Calculated properties

formula	symmetry	case	observed	method	remark	result
VSn2	P6422	on the lattice of NbSn2	-	vdW-DF-cx	-	DOS near E_F (about ±0.2 eV) 0.719 states/eV per atom; spin polarization around the Fermi energy 24.85 %; max. atomic spin moment m_s 0.680 μ_B
Zr2CoGe	P21/m	+1% biaxial strain in the (010) plane	-	r²SCAN	-	DOS near E_F (about ±0.2 eV) 0.919 states/eV per atom; E_strain 1.823 meV atom⁻¹; average in-plane stress (σ_xx + σ_yy)/2 (tensile > 0) 1.639 GPa
Hf2TiSi2	C2/m, #12	-	-	LDA	-	DOS near E_F (about ±0.2 eV) 0.646 states/eV per atom
CoCuInSb	P2/m	-	-	r²SCAN	-	DOS near E_F (about ±0.2 eV) 0.483 states/eV per atom
ZrNbSe4	P2/m, #10	+1.5% strain applied along the [001] axis	-	rev-vdW-DF2	-	DOS near E_F (about ±0.2 eV) 0.447 states/eV per atom; E_strain 1.632 meV atom⁻¹; σ (uniaxial, tension positive) 1.628 GPa
SrEu4Mg	P4/mmm, #123	-	-	HISS	-	DOS near E_F (about ±0.2 eV) 0.824 states/eV per atom; spin polarization around the Fermi energy 11.15 %; max. atomic spin moment m_s 7.302 μ_B
Ga4NAsSb2	P3m1, #156	-	-	HSE06	-	DOS near E_F (about ±0.2 eV) 0.128 states/eV per atom
HfAg4Zn	F-43m, #216	-	-	HSE06	-	DOS near E_F (about ±0.2 eV) 0.201 states/eV per atom
Zr2CuAsP	P3m1, #156	under an applied pressure of 5 GPa	-	PBEsol	-	DOS near E_F (about ±0.2 eV) 0.501 states/eV per atom
Pt5Ag3	Amm2	+0.5% biaxial strain in the (001) plane	-	HSE06	-	DOS near E_F (about ±0.2 eV) 0.576 states/eV per atom
Pt3CuAl4	Pmmm, #47	-	-	PBEsol	-	DOS near E_F (about ±0.2 eV) 0.260 states/eV per atom
NbSn2S2Se4	P3m1	+1.2% biaxial strain in the (0001) plane	-	LDA	-	DOS near E_F (about ±0.2 eV) 0.623 states/eV per atom
TiMoSe2Te2	P3m1	+2.4% biaxial strain in the (0001) plane, other dimensions held	-	r2SCAN+rVV10	doubtful: the average over energy may be far from the value at the Fermi level itself, and can even change the other way	DOS near E_F (about ±0.2 eV) 0.296 states/eV per atom
La2PdCuSi4	Amm2, #38	using the La2NiCuSi4 cell parameters	-	revTPSS	-	DOS near E_F (about ±0.2 eV) 0.286 states/eV per atom
Ru2Ni3Al3Si2	Amm2, #38	ε_biax = +2% in the (001) plane	-	r²SCAN	-	DOS near E_F (about ±0.2 eV) 0.312 states/eV per atom; E_strain 11.47 meV atom⁻¹; average in-plane stress (σ_xx + σ_yy)/2 (tensile > 0) 7.388 GPa
ZrPd2Cu	I4/mmm, #139	-	-	MS1	-	DOS near E_F (about ±0.2 eV) 0.381 states/eV per atom; ⟨v_F⟩ 5.275 10⁵ m/s
Co5Ni	Cmmm, #65	-	-	LDA	-	DOS near E_F (about ±0.2 eV) 1.137 states/eV per atom; spin polarization around the Fermi energy -70.26 %; max. atomic spin moment m_s 1.628 μ_B
B20 PtAl	P213	-2.4% uniaxial strain along [001]	-	r²SCAN	-	DOS near E_F (about ±0.2 eV) 0.183 states/eV per atom; E_strain 6.509 meV atom⁻¹; σ (uniaxial, tension positive) -6.018 GPa
Ti3Sn5	Pmmm	on the lattice of Ti3In5	-	PBEsol	-	DOS near E_F (about ±0.2 eV) 0.866 states/eV per atom
TaZn7	Fm-3m, #225	-1.5% strain applied along the [111] axis	-	HSE06	-	DOS near E_F (about ±0.2 eV) 0.175 states/eV per atom
FeCo4Pt	P6/mmm, #191	-	-	HISS	doubtful: the cells may be in different spin or electronic states, so their differences needn't come from the stated change	DOS near E_F (about ±0.2 eV) 0.333 states/eV per atom; spin polarization around the Fermi energy -40.15 %
MgLuCu2	Fm-3m, #225	-	-	r²SCAN	-	DOS near E_F (about ±0.2 eV) 0.609 states/eV per atom; ⟨v_F⟩ 5.887 10⁵ m/s; modulus of rigidity (Hill average) 32.10 GPa; polycrystalline Young's modulus (Hill) 85.11 GPa; C11 116.5 GPa; C12 63.91 GPa
YRu2Cd3	P6/mmm, #191	under an applied pressure of 5 GPa	-	r2SCAN+D3(BJ)	-	DOS near E_F (about ±0.2 eV) 0.895 states/eV per atom
Ta3NbRu3Co	Amm2, #38	[100]–[001] shear strain: +4.5%	-	PBEsol	doubtful: the average over energy may be far from the value at the Fermi level itself, and can even change the other way	DOS near E_F (about ±0.2 eV) 0.929 states/eV per atom
Hf5Pb	Cmmm, #65	using the Nb5Pb cell parameters	-	r2SCAN+SOC	-	DOS near E_F (about ±0.2 eV) 1.170 states/eV per atom
UPS	P4/nmm	-	ordered moment 1.6 μB (ZrSiS type, for U)	HSE06	-	DOS near E_F (about ±0.2 eV) 0.281 states/eV per atom; spin polarization around the Fermi energy 56.66 %; max. atomic spin moment m_s 2.317 μ_B
Ni2In3Bi	Fmm2, #42	using the Ag2In3Bi cell parameters	-	PBEsol	-	DOS near E_F (about ±0.2 eV) 0.662 states/eV per atom
Sc4NiPd2Zn	R-3m, #166	-	-	r2SCAN+rVV10	-	DOS near E_F (about ±0.2 eV) 0.662 states/eV per atom
ZrPd8	I4/mmm, #139	under an applied pressure of 4 GPa	-	vdW-DF3-opt2	-	DOS near E_F (about ±0.2 eV) 0.933 states/eV per atom
Ti2MoGa2	P4/mbm, #127	-	-	optB88-vdW	-	DOS near E_F (about ±0.2 eV) 0.668 states/eV per atom
PbHgSTe	R3m, #160	under an applied pressure of 0.5 GPa	-	optPBE-vdW	-	DOS near E_F (about ±0.2 eV) 0.245 states/eV per atom
ordered NiGe0.4Si0.6	P2/m, #10	-	-	WC	-	DOS near E_F (about ±0.2 eV) 0.409 states/eV per atom